Calculated properties

Task: estimate the r2SCAN+rVV10 with HSE06 band edges result for single-layer MoSSe (Se side down)/iridium oxide (110) (remark: this method failed a lab check: a barrier's change between two contacts, against spectra).
Answer: electron barrier height 1.78 eV and hole barrier height 0.168 eV

Task: estimate the r2SCAN+rVV10 with HSE06 band edges result for Co(0001) on BaO-ended BaTiO3(001) (cubic perovskite structure) (remark: the interface didn't stay intact).
Answer: electron barrier height 1.44 eV

Q: What does r2SCAN with HSE06 band edges give for a tin/aluminum arsenide (001) Schottky junction (remark: this method failed a lab check: a barrier's change between two contacts on one III–V crystal; this method failed a lab check: a barrier's change between two nitrides or other such compounds on Si or Ge)?
A: The electron barrier height is 0.70 eV and the hole barrier height is 1.30 eV.

Q: What does r2SCAN+rVV10 with HSE06 band edges give for Pnma strontium yttrium oxide (001) with a Pm-3m BaNbO3(110) overlayer (remark: this method failed a lab check: a barrier's change between two metals on one substrate)?
A: The electron barrier height is 1.43 eV and the hole barrier height is 3.87 eV.

Q: What does r2SCAN+rVV10 with HSE06 band edges give for Immm Sr2PdO3(001) with a P6/mmm NdGa2(10-11) overlayer (remark: this method failed a lab check: a barrier's change between two metals on one substrate; 4f levels left out)?
A: The electron barrier height is 0.44 eV and the hole barrier height is 1.59 eV.

Task: estimate the r2SCAN+rVV10 with HSE06 band edges result for Immm Nb3B4(001) on Fm-3m BaF2(110) (remark: this method failed a lab check: a barrier's change between two metals on one substrate).
Answer: electron barrier height 1.96 eV and hole barrier height 6.88 eV

Task: estimate the r2SCAN with HSE06 band edges result for a copper/germanium(110) Schottky junction.
Answer: electron barrier height 0.56 eV and hole barrier height 0.09 eV
When Cu on Ge is measured, the Schottky barrier for electrons is 0.48 eV (300 K).

Task: estimate the r2SCAN+rVV10 with HSE06 band edges result for single-layer tin diselenide/gold(100) (remark: this method failed a lab check: a barrier's change between two contacts, against spectra).
Answer: electron barrier height 0.028 eV and hole barrier height 1.407 eV

Q: What does DFT (r2SCAN) give for substitutional O on the As site at the Au(001)/GaAs(001) interface (1.56×10¹⁴ per cm²) (remark: an idealized interface; this method failed its lab check on Si and Ge)?
A: The electron barrier height is 0.35 eV and the φ_B,p is 0.61 eV.

Q: What does r2SCAN with HSE06 band edges give for ZrSi on AlSb(110) (remark: this method failed a lab check: a barrier's change between two contacts on one III–V crystal; this method failed a lab check: a barrier's change between two nitrides or other such compounds on Si or Ge)?
A: The electron barrier height is 0.83 eV and the hole barrier height is 0.74 eV.

Task: estimate the r2SCAN+rVV10 with HSE06 band edges result for Fm-3m Al(110) on R3m InSe(0001) (remark: this method failed a lab check: a barrier's change between two metals on one substrate).
Answer: electron barrier height -0.25 eV and hole barrier height 1.37 eV

Task: estimate the r2SCAN+rVV10 with HSE06 band edges result for Fm-3m Rh(100) on I-4 Cu2ZnGeTe4(001) (remark: this method failed a lab check: a barrier's change between two metals on one substrate).
Answer: electron barrier height 0.09 eV and hole barrier height 0.30 eV

Task: estimate the r2SCAN+rVV10 with HSE06 band edges result for P21/m Bi2In4S9(001) with a Fd-3m TiW(110) [bcc (110)] overlayer (remark: this method failed a lab check: a barrier's change between two metals on one substrate).
Answer: electron barrier height 0.02 eV and hole barrier height 2.28 eV

Q: What does r2SCAN with HSE06 band edges give for an α-FeSi2/silicon(110) Schottky junction, with segregated P (remark: this method failed its lab check)?
A: The electron barrier height is 0.21 eV and the hole barrier height is 0.91 eV.

Task: estimate the r2SCAN+rVV10 with HSE06 band edges result for P4/nmm SrTiN2(001) with a Fm-3m Co2MnSi(110) overlayer (remark: this method failed a lab check: a barrier's change between two metals on one substrate).
Answer: electron barrier height 0.86 eV and hole barrier height 1.06 eV

Task: estimate the r2SCAN+rVV10 with HSE06 band edges result for P42/mnm titanium dioxide (100) with a P63/mmc thallium(0001) overlayer (remark: this method failed a lab check: a barrier's change between two metals on one substrate).
Answer: electron barrier height 0.46 eV and hole barrier height 2.92 eV

Task: estimate the r2SCAN with HSE06 band edges result for a tungsten disilicide/4H-SiC(0001) Schottky junction (remark: this method failed its lab check).
Answer: electron barrier height 1.90 eV and hole barrier height 1.24 eV

Task: estimate the r2SCAN+rVV10 with HSE06 band edges result for Pnma lanthanum indate (100) with a Fm-3m holmium monosulfide (100) overlayer (remark: this method failed a lab check: a barrier's change between two metals on one substrate; 4f levels left out).
Answer: electron barrier height 0.13 eV and hole barrier height 4.22 eV

Task: estimate the r2SCAN+rVV10 with HSE06 band edges result for Pmn21 copper selenophosphate (110) with a Cmcm CaTi2O4(001) overlayer (remark: this method failed a lab check: a barrier's change between two metals on one substrate).
Answer: electron barrier height 0.51 eV and hole barrier height 0.57 eV

Q: What does r2SCAN+rVV10 with HSE06 band edges give for Aea2 Si2CN4(100) with a Fm-3m gold(111) overlayer (remark: this method failed a lab check: a barrier's change between two metals on one substrate)?
A: The electron barrier height is 3.91 eV and the hole barrier height is 1.86 eV.

Task: estimate the r2SCAN with hybrid band edges result for the interface between Er0.7Al0.3O0.91N0.39 and single-layer tungsten diselenide (remark: a learned potential made the glass; this method failed its lab check; 4f levels left out).
Answer: CBO (Er0.7Al0.3O0.91N0.39 relative to WSe2) 2.279 eV and VBO (hole barrier) 0.004 eV

Task: estimate the r2SCAN with HSE06 band edges result for a WRh3/zinc oxide (10-10) Schottky junction (remark: this method failed its lab check).
Answer: electron barrier height -0.09 eV and hole barrier height 2.59 eV

Q: What does r2SCAN+rVV10 with HSE06 band edges give for P2/c gadolinium tantalate (001) with an I4/m Hf5Te4(110) overlayer (remark: this method failed a lab check: a barrier's change between two metals on one substrate; 4f levels left out)?
A: The electron barrier height is 0.47 eV and the hole barrier height is 5.13 eV.

Q: What does r2SCAN+rVV10 with HSE06 band edges give for a molybdenum(110)/rutile-type silica(100) stack?
A: The electron barrier height is 3.28 eV.
In experiments on Mo on SiO2 (amorphous), the Schottky barrier for electrons is 3.4 eV (film, 300 K, photoelectric threshold, metal into oxide, internal photoemission).